* Zn3InAlSe6 (R3): MACE-MPA-0 (machine-learned potential) formation energy -0.71 eV/atom
* InAl5As3P3 (P3m1): hybrid DFT (HSE06) formation energy -0.60 eV/atom